First-principles data

When the removal of one surface atom as GeF4(g) on initially clean rutile GeO2(110) with 8.4 O atoms per nm² each replaced by 2 F atoms (1.07 nm² cell) is calculated with HSE06//r2SCAN+rVV10 (remark: not checked against measurements; an upper bound; sensitive to the slab's thickness), the removal energy (at the easiest site found, with any ligands taken from the surface) is 0.57 eV. We ran LAK with a full core hole on r2SCAN geometries on an O atom (of a hydroxyl; neighbours In at 2.23 Å (which has 6 O), In at 2.30 Å (6 O), In at 2.48 Å (6 O); H at 0.974 Å; 0.97 Å from the defect) at interstitial H (charge +1; as a hydroxyl; nearest metals In at 2.6 Å, Zn at 2.7 Å, In at 2.8 Å, In at 2.8 Å and Ga at 2.9 Å) in non-crystalline In–Ga–Zn oxide with [In]:[Ga]:[Zn] = 5:1:6 (1 eV broadening, energy scale calibrated to ZnO's measured peak) (remark: such values missed their lab check; a learned potential made the glass) and found that its onset of the O K-edge absorption (where the cross-section reaches 0.25 Mb) is 533.43 eV, its centroid of the O K-edge absorption (over 528 to 548 eV) is 538.97 eV, its peak energy of the O K-edge absorption (1st of 2 peaks) is 535.6 eV and its peak energy of the O K-edge absorption (2nd of 2 peaks) is 538.7 eV. We ran LAK on r2SCAN geometries on a Ga atom (neighbours O at 1.83, 1.84, 1.85 and 1.92 Å; nearest metal Ga at 2.82 Å; 7.32 Å from the defect) at an O vacancy holding one H (charge 0; as H on metal; the missing O was bonded to 3 Ga; nearest metals Ga at 1.8 Å, Ga at 2.3 Å, Ga at 2.8 Å, Ga at 3.1 Å and Ga at 3.6 Å) in am-Ga2O3 (remark: a learned potential made the glass; this form is never the stable one in HSE06) and found that its net s spin on the atom (in its PAW sphere) is 0.003 electrons, its net p spin on the atom (in its PAW sphere) is 0.002 electrons and its net d spin on the atom (in its PAW sphere) is 0.000 electrons. When an O atom (bonded to C, and to 2 Hf of the surface) of intact adsorbed CO2 on clean m-HfO2(001) (coverage 0.95 per nm²) is calculated with HSE06 ΔSCF on r2SCAN+rVV10 geometries (remark: not checked against measurements; the surface is metastable, as it has a lower form), the core-level O 1s binding-energy shift (relative to O bonded to C in gaseous CO2) is -2.93 eV. We ran HSE06 on r2SCAN geometries on an O atom (bonded to 2 In and 2 Zn; 3.78 Å from the defect) at an O vacancy (charge +2; the missing O was bonded to 3 In and 1 Zn; nearest metals Zn at 2.1 Å, In at 2.4 Å, In at 2.5 Å, In at 3.0 Å and Zn at 3.7 Å) in amorphous In-Zn-O with In:Zn = 2:1 (remark: such values missed their lab check; a learned potential made the glass; includes a lasting rearrangement of the glass) and found that its quadrupole coupling C_Q of ¹⁷O is -3.30 MHz. We ran PBEsol ΔSCF on r2SCAN+rVV10 geometries on an F atom (bonded to 2 Zn of the surface) of reacted F2 (split into 2 × F (on Zn)) on wurtzite ZnO(10-10) fluorinated to 11.9 F/nm² (coverage 0.75 per nm²) (remark: not checked against measurements; the surface is metastable, as it has a lower form; other products may be lower) and found that its core-level F 1s binding-energy shift (relative to F bonded to F in gaseous F2) is -5.63 eV. When a bilayer of GaSe-type GaInS2 (S-In-Ga-S from the bottom) on SnSe2 in AbC AbbA stacking (sites lettered from the bottom, anions in capitals, strained to a common lattice) is calculated with r2SCAN+rVV10 (remark: not checked against measurements), the interlayer spacing between the facing atomic planes is 3.117 Å, the electrostatic potential step (vacuum above minus below) is 325.5 mV, the interlayer shear mode of rigid layers is 14.6 cm-1, the interlayer breathing mode of rigid layers is 26.5 cm-1 and the electron transfer from the lower layer to the upper is 0.42 ×10¹² cm⁻². We ran harmonic transition-state theory on rev-vdW-DF2 on the reaction Cu(hfac)(cod)* → Cu(cyclo[CH2CH2CHCHCH2CHCHCH])(hfac)* + H* on Al/Cu-terminated θ-CuAl2(101) (cod: 1,5-cyclooctadiene, hfac: hexafluoroacetylacetonate) (remark: this method missed its lab check on barriers; a bond is so stretched that an adsorbate may be little more than its pieces; it probably has a faster way to split; further bonds break past the saddle) and found that its log10 of the backward rate constant in s⁻¹ (300 °C, per site at unit coverages) is 3.3. When a surface Al atom (bonded to 3 N, and to C of the adsorbate; 1.6 Å below the adsorbate-free surface's top heavy atom) beside reacted InMe3 (split into C2H6In (on Al and F) and CH3 (on Al)) on AlN (0001) face with adsorbed fluorine (F/top-layer Al atomic ratio = 0.75) (coverage 1.00 per nm²) is calculated with r2SCAN ΔSCF on r2SCAN+rVV10 geometries (remark: its lab check passed, but had no case like this; the slab has an unscreened polarization field; the slab's own field lowers the top's lines by roughly 0.55 eV against the substrate's; its calibration, in a metal, may not carry over; other products may be lower), the core-level Al 2p3/2 binding energy (from the vacuum level of the adsorbate-free surface, calibrated to one measured line) is 79.14 eV. When electron-impact dissociative ionization of gaseous BCl2(hmds) to neutral BCl2 and a rearranged hmds⁺ cation, with 2 electrons leaving (hmds: bis(trimethylsilyl)amido) is calculated with B2GP-PLYP-D3(BJ)//ωB97X-D3(BJ) (remark: not checked against measurements), the thermochemical threshold energy at 0 K is 11.19 eV. We ran RPBE on r2SCAN geometries on Pd on Ta's site in Ta2AlC (P63/mmc) (remark: not checked against measurements) and found that its solution energy (against bulk Pd and bulk Ta) is 1.73 eV. We ran r2SCAN meta-GGA on titanium interstitial in amorphous TaN (relaxed from the largest voids, mean over sites) (remark: this method missed its lab check; a learned potential made the glass; an estimate, as the glass settled further at some sites; single hops understate the barrier to diffusion) and found that its solution energy at the easiest hop's saddle (against bulk Ti) is 0.72 eV.